First-principles data

* ZnBeSe2 [Pna21], (110) surface, ending in Zn over Se, from the bulk band edges: HSE06 electron affinity 2.69 eV
* ZnBa2F6(103) slab [I4/mmm], top layer half a plane of F, then F and F, from the bulk band edges: HSE06 electron affinity 1.24 eV